DFT results

- rhombohedral Ni2Fe2Co3 (R3m, No. 160): SevenNet-0 (machine-learned potential) c44 36.87 GPa, Voigt-Reuss-Hill Poisson ratio ν_VRH 0.356, longitudinal wave velocity of the polycrystalline aggregate 5.326 km s⁻¹, polycrystalline shear wave velocity 2.517 km s⁻¹, Debye temperature from elastic constants 379.6 K
- rhombohedral Ti2V2C3 (R-3m, No. 166): PET-OMat-S (machine-learned potential) (remark: doubtful: the cell is unstable against strain in DFT) c44 37.13 GPa, Voigt-Reuss-Hill Poisson ratio ν_VRH 0.337, longitudinal wave velocity of the polycrystalline aggregate 7.478 km s⁻¹, polycrystalline shear wave velocity 3.706 km s⁻¹, Debye temperature from elastic constants 561.6 K
- hexagonal V2MoTiN4 (P-6m2, No. 187): MACE-MPA-0 (machine-learned potential) c44 149.1 GPa, Voigt-Reuss-Hill Poisson ratio ν_VRH 0.300, longitudinal wave velocity of the polycrystalline aggregate 9.353 km s⁻¹, polycrystalline shear wave velocity 5.001 km s⁻¹, Debye temperature from elastic constants 786.8 K
- tetragonal Pd6AuCu (P4/mmm, No. 123): r²SCAN c44 72.09 GPa, Voigt-Reuss-Hill Poisson ratio ν_VRH 0.372, longitudinal wave velocity of the polycrystalline aggregate 4.411 km s⁻¹, polycrystalline shear wave velocity 1.988 km s⁻¹, Debye temperature from elastic constants 271.7 K
- hexagonal Cs2AgAuTe2 (P-6m2, No. 187): LDA+SOC c44 13.78 GPa, Voigt-Reuss-Hill Poisson ratio ν_VRH 0.307, longitudinal wave velocity of the polycrystalline aggregate 2.846 km s⁻¹, polycrystalline shear wave velocity 1.502 km s⁻¹, Debye temperature from elastic constants 154.3 K
- Ni4AgAl5 (P4/mmm): PET-OMat-S (machine-learned potential) c44 82.23 GPa, Voigt-Reuss-Hill Poisson ratio ν_VRH 0.319, longitudinal wave velocity of the polycrystalline aggregate 5.930 km s⁻¹, polycrystalline shear wave velocity 3.058 km s⁻¹, Debye temperature from elastic constants 434.6 K
- WTa2Mo2C5 (R3m): PET-OMAD-S (machine-learned potential) c44 192.5 GPa, Voigt-Reuss-Hill Poisson ratio ν_VRH 0.314, longitudinal wave velocity of the polycrystalline aggregate 6.346 km s⁻¹, polycrystalline shear wave velocity 3.302 km s⁻¹, Debye temperature from elastic constants 502.4 K
- Sn4SSeTe2 (P4/mmm): SevenNet-l3i5 (machine-learned potential) c44 11.47 GPa, Voigt-Reuss-Hill Poisson ratio ν_VRH 0.294, longitudinal wave velocity of the polycrystalline aggregate 3.458 km s⁻¹, polycrystalline shear wave velocity 1.867 km s⁻¹, Debye temperature from elastic constants 200.7 K